Computed values

SrPtO$_3$ (1 3 1) in Cmcm
functional: r2SCAN
remark: may be polar
surface energy σ: 1.5 J/m²

ScCrC2 in P63/mmc, (0001) surface
functional: r2SCAN
surface energy σ: 2.6 J/m²

Gd$_2$Fe$_{12}$P$_7$ (2 0 $\bar{1}$) in Pm
functional: r2SCAN
surface energy σ: 1.7 J/m²

Er$_4$PtCd (1 1 0) in F$\bar{4}$3m
functional: r2SCAN
surface energy σ: 1.2 J/m²

HfZrO$_4$ (1 0 2) in P$\bar{4}$m2
functional: r2SCAN
surface energy σ: 1.3 J/m²

K$_4$SnO$_4$ (1 1 0) in P$\bar{1}$
functional: r2SCAN
remark: perhaps lowered by a distortion
surface energy σ: 0.4 J/m²

Sc3AuO in Imma, (112) surface
functional: r2SCAN+rVV10
surface energy σ: 1.9 J/m²

Sr2Y2O5 in Cmce, (100) surface
functional: r2SCAN
surface energy σ: 1.0 J/m²

Ni$_2$V$_2$O$_7$ (1 0 0) in P2$_1$/c
functional: r2SCAN+U
surface energy σ: 0.8 J/m²

CuInSnSe$_4$ (1 0 3) in I$\bar{4}$
functional: r2SCAN
remark: may be polar
surface energy σ: 0.5 J/m²

Sc$_6$Co$_2$H (1 0 0) in P2$_1$/c, spin-unpolarized
functional: r2SCAN
surface energy σ: 1.4 J/m²

Cu$_2$Al$_2$TeS$_3$ (1 1 $\bar{1}$) in C2
functional: r2SCAN
surface energy σ: 0.5 J/m²

B19 WIr in Pmma, (011) surface
functional: r2SCAN
surface energy σ: 3.1 J/m²

Ba$_4$SrBi$_3$O$_{12}$ (1 0 0) in Im$\bar{3}$m
functional: r2SCAN
surface energy σ: 0.7 J/m²

Pd$_4$Cu$_3$Al$_2$ (01$\bar{1}$1) in P$\bar{3}$m1
functional: r2SCAN
surface energy σ: 1.8 J/m²

Pr2SeS2 in P-3m1, (01-12) surface
functional: r2SCAN
surface energy σ: 0.6 J/m²